Computed values

We ran r2SCAN on Ge$_{5}$Si (0 1 0) (space group Imm2) (6.1-Å-thick slab passivated with hydrogen) and found that its conduction band minimum below the vacuum level is 3.17 eV.
We ran BLYP on B$_{4}$N$_{2}$AsP (11$\bar{2}$0) (space group R3m) (7.4 Å thick film) and found that its conduction band minimum below the vacuum level is 4.23 eV.
When germanium (1 1 1) (6.7-Å-thick slab passivated with hydrogen) is calculated with PBE, the conduction band minimum below the vacuum level is 4.10 eV.
We ran HSE06@PBE on Na$_{4}$OBr$_{2}$ (0 0 1) (space group I4/mmm) (21.8 Å thick film) and found that its conduction band minimum below the vacuum level is 1.65 eV.
We ran PBEsol on In$_{2}$Al$_{2}$BAs$_{5}$ (0 1 0) (space group Cm) (4.0 Å thick film) and found that its conduction band minimum below the vacuum level is 3.86 eV.
We ran r2SCAN+D3(BJ) on a nanosheet of BiSbSTe$_{2}$ (space group R3m) (2 monolayers) (remark: doubtful) and found that its conduction band minimum below the vacuum level is 4.26 eV.
We ran PBE on a sheet of InSbTe2Se and found that its conduction band minimum below the vacuum level is 5.19 eV.
When TiGeO$_{4}$ (0 1 0) (space group Cmmm) (9.6 Å thick film) is calculated with HSE06, the conduction band minimum below the vacuum level is 6.22 eV.